Simulation summary

r²SCAN+rVV10 predicts that GaPSe<sub>4</sub> (C222<sub>1</sub>) has a m<sub>e</sub>*[100] of 0.51 m0, an electron m* (∥ c) of 0.63 m0 and an effective mass of electrons along the crystallographic b axis of 1.3 m0.
r²SCAN+U gives Sr<sub>3</sub>NiScO<sub>6</sub> (C2/c) an effective mass of electrons along the crystallographic b axis of 2.9 m0 and a m<sub>e</sub>*[100] of 3.1 m0.
r2SCAN predicts that magnesium gallate (Cm) has an electron effective mass m* along a direction tilted 22° from the reciprocal axis a* of 0.29 m0, an effective electron mass at 13° to the [10−1] direction of 0.30 m0 and an effective mass of electrons along the crystallographic b axis of 0.31 m0.
r²SCAN+rVV10 gives CaYAuTe<sub>3</sub> (P2<sub>1</sub>/m) a m<sub>e</sub>* at 6° from a of 0.20 m0, an effective mass of electrons along the crystallographic b axis of 0.30 m0 and an effective electron mass at 6° to the ab-plane normal of 2.9 m0.
r2SCAN predicts that La2WO6 (P2/c) has an effective electron mass at 8° to the [10−1] direction of 3.4 m0, an effective mass of electrons along the crystallographic b axis of 4.2 m0 and an electron effective mass m* along a direction tilted 21° from the reciprocal axis a* of 11 m0.
r2SCAN gives Sr<sub>2</sub>ZrO<sub>4</sub> (Pbam) an electron m* (∥ c) of 0.50 m0, a m<sub>e</sub>*[100] of 0.95 m0 and an effective mass of electrons along the crystallographic b axis of 1.3 m0.
r²SCAN+rVV10 gives C10H22Cl2CuN2 (C2) an effective mass of electrons along the crystallographic b axis of 16 m0 and an effective electron mass at 8° to the ab-plane normal of 41 m0.
r²SCAN+rVV10 gives Tl3Ce2ScS6 (C2/m) an effective electron mass at 5° to the [101] direction of 2.2 m0, an effective mass of electrons along the crystallographic b axis of 4.4 m0 and an effective electron mass at 11° to the [10−1] direction of 5.3 m0.
r²SCAN+rVV10 gives BaAu<sub>2</sub>As<sub>4</sub> (Fddd) an electron m* (∥ c) of 0.12 m0, a m<sub>e</sub>*[100] of 0.18 m0 and an effective mass of electrons along the crystallographic b axis of 1.6 m0.
r²SCAN+rVV10 predicts that RbYZnS<sub>3</sub> (Cmcm) has a m<sub>e</sub>*[100] of 0.33 m0, an electron m* (∥ c) of 1.4 m0 and an effective mass of electrons along the crystallographic b axis of 1.6 m0.
r²SCAN+U gives SrLaMnSnO<sub>6</sub> (P1) an effective electron mass at 15° to the [110] direction of 1.1 m0, a m<sub>e</sub>* (8° from [001]) of 1.6 m0 and an effective electron mass at 12° to the [1−10] direction of 1.7 m0.
r2SCAN gives BaTiV<sub>2</sub>O<sub>8</sub> (C2/m) an effective mass of electrons along the crystallographic b axis of 0.71 m0, an electron effective mass m* along a direction tilted 2° from the reciprocal axis a* of 1.2 m0 and a m<sub>e</sub>* (2° from [001]) of 6.6 m0.